Computed values

Q: What does r2SCAN+rVV10 give for MgCdTe2 (#31)?
A: The density is 4.79 g/cm³, the energy above competing phases is 2 meV/atom and the cohesive energy is 2.81 eV/atom.

Q: What does DFT-r2SCAN give for Ni4Cu3Al (#139)?
A: The root-mean-square Fermi velocity is 3.97 10⁵ m/s, the plasma frequency along a is 4.39 eV, the plasma frequency along b is 4.39 eV and the plasma frequency along c is 4.50 eV.

Task: estimate the DFT-r2SCAN result for CuBe31O32 (#42).
Answer: density 3.06 g/cm³, energy above competing phases 44 meV/atom and cohesive energy 6.19 eV/atom

Task: estimate the learned potential, on a structure that it relaxed and DFT didn't result for the (114) surface of TiPd4Zn3 (#139) (slab: large).
Answer: adsorption energy of O by a learned potential, on a structure that it relaxed and DFT didn't -0.94 eV, adsorption energy of CO by a learned potential, on a structure that it relaxed and DFT didn't -1.03 eV and adsorption energy of O less that of CO by a learned potential, on a structure that it relaxed and DFT didn't 0.10 eV

Q: What does DFT-HSE06 give for BiIn12Sb3O28 (#12)?
A: The calculated band gap is 2.07 eV.

Task: estimate the DFT-HSE06 result for Na2Zn2Si2O7 (Ama2).
Answer: calculated least direct gap 5.65 eV

Q: What does DFT-HSE06 give for strontium copper tellurate (#87)?
A: The magnetic moment is 0.00 μB per atom.

Q: What does DFT-r2SCAN give for Mn3Fe2Ge3 (#193)?
A: The density is 7.51 g/cm³, the energy above competing phases is 15 meV/atom, the cohesive energy is 3.98 eV/atom and the states at Fermi level is 0.44 per eV per atom.